formula  space group  case  method  superconducting temperature by anisotropic Eliashberg theory in r2SCAN, with any correction for spin-orbit coupling [K]
fluorite-type Al₂Cu  -  spin-orbit: if heavy  anisotropic Eliashberg theory in r2SCAN  0.0
Rb3Ag  C2/m  spin-orbit: if heavy  anisotropic Eliashberg theory in r2SCAN  0.0
tetragonal NiAl₈Ge (nickel aluminum germanide)  P4/mmm  spin-orbit: if heavy  anisotropic Eliashberg theory in r2SCAN  1.4
trigonal Ti-Mo compound TiMo₂  P3̄m1  spin-orbit: if heavy  anisotropic Eliashberg theory in r2SCAN  2.3